| Compound | Symmetry | System | Functional | Remark | Theoretical direct gap Eg,dir [eV] |
|---|---|---|---|---|---|
| cubic perovskite caesium calcium chloride | Pm-3m | +1.5% biaxial strain in the (110) plane | GW (G0W0 from PBE) | - | 7.936 |
| Li4AgF5 | R-3m | +2% biaxial strain in the (0001) plane | LDA | - | 2.443 |
| vacancy-ordered double perovskite cesium titanium(IV) chloride | - | at 6 GPa | HSE | - | 3.516 |
| AgHF2 (silver hydrogen difluoride) | R-3m | on the lattice of NaHF2 | GW (G0W0 from PBE) | - | 4.096 |
| O6Sn5Zn | Pm | - | HSE06@PBE | - | 2.293 |
| CdMgO3Zn | P21 | - | GGA-PBEsol | doubtful: it relaxed to a cell whose proportions differ from the given one's by over 8% | 0.930 |
| BiLi2NbO6 | R3 | - | GGA-PBE | - | 1.498 |
| ordered AlAs0.25P0.75 | P-43m | +0.75% biaxial strain in the (111) plane | PBE0 | - | 2.632 |